* Zr3Cu4Ge2 in P-62m: RPBE (remark: +1.84 eV on another face) adsorption energy of H less that of S by RPBE 2.37 eV